DFT results

1. Al8 Ca3 Y1 [P3m1], titanium substitutional on calcium (TiCa) (next to 12 Al and 4 Ca), site fraction 1/9: GGA-PBEsol density of states within about 0.4 eV of the Fermi level 0.549 states/eV per atom
2. Ba3 Mn1 O9 Ti2 [P-3m1], neutral vacancy on the barium sublattice (VBa) (site 1 of 2), 45-atom simulation cell: vdW-DF2 largest spin moment on one atom 2.219 μB
3. Co3 Ga1 Y4 [Pmm2]: WC density of states within about 0.4 eV of the Fermi level 1.024 states/eV per atom, spin polarisation near the Fermi level -15.66 %, largest spin moment on one atom 0.665 μB
4. Fe4 Mo1 Ta1 (10-10) [P-3m1], t_film = 4.0 Å: HSE (remark: doubtful: it includes the strain energy of another functional's geometry) surface energy 2.48 J/m2
5. C2 Ge1 P1 Ti4 [P-6m2]: BEEF-vdW density of states within about 0.4 eV of the Fermi level 0.420 states/eV per atom
6. orthorhombic ReWNb2Se8 [Pmm2], neutral Re-on-Se antisite (site 4 of 4), 24 atoms per supercell, pure elements as reference: r2SCAN+rVV10 (remark: doubtful) defect formation energy 4.64 eV
7. Al12 W1 [Im-3], iridium substitutional on tungsten (IrW), site fraction 1/4: r2SCAN+SOC (remark: doubtful) density of states within about 0.4 eV of the Fermi level 0.274 states/eV per atom
8. Pd2 Sc2 Sn1 [P4/mbm], lead substitutional on tin (PbSn), site fraction 1/6: GGA-PBEsol density of states within about 0.4 eV of the Fermi level 0.564 states/eV per atom
9. Al2 As5 Ga4 P1 [P1], neutral vacancy on the aluminum sublattice (VAl) (site 1 of 2), 24-atom simulation cell: DFT-LDA calculated widest gap near the Fermi level 0.451 eV, calculated gap between filled and empty levels 0.000 eV
10. Al2 Ga2 Mn3 (100) [C2/m], t_film = 8.1 Å: GGA-PBEsol net moment 1.03 μB/atom
11. BaTiN2 [P4/nmm], V substituting for Ti, 1 in 8: HISS (remark: doubtful) calculated widest gap near the Fermi level 2.389 eV
12. C3 Ge4 Si5 [P3m1], neutral vacancy on the carbon sublattice (VC) (site 2 of 3), 36-atom simulation cell: GGA-PBEsol density of states within about 0.4 eV of the Fermi level 0.293 states/eV per atom